Simulation summary

At the PET-MAD-S 1.6 (machine-learned potential) level, Al2KRbF8 (Cmmm) (remark: doubtful: the cell and its end members may not have kept one structure) shows an energy relative to the composition-weighted average of KAlF4 and RbAlF4 in their P4/mbm forms of 1.652 meV per atom.